Computed values

crystal	case	method	remark	transition level above valence band of Si (+1/0) [eV]	transition level above valence band of Si (+1/-1) [eV]
K_i close to the Si(001)–Si4O5N2 boundary	0.3 Å into the Si from interface 2, bonded to 1 H + 2 N + 6 O at charge +1, bonded to 1 H + 2 N + 2 O + 2 Si at charge -1	HISS	one site in one model; one charge is only metastable; includes a wider rearrangement of the stack; its depth differs with its charge; the same calculation in HSE06 missed its lab check	3.61	2.53